At the HSE level, TiGe₃Te₈ (P2, No. 3) (remark: doubtful: the cell and its end members may not have kept one structure) shows a ΔH_mix relative to GeTe₂ (Pbcn) and TiTe₂ (Pbcn) of 41.41 meV atom⁻¹.